## IrRuRh4Ni2Al8 in Imm2
optB86b-vdW results
remark: doubtful: it includes the strain energy of another functional's geometry
ΔH_mix relative to RuRh₂NiAl₄ (Amm2) and IrRh₂NiAl₄ (Amm2): 2.180 meV per atom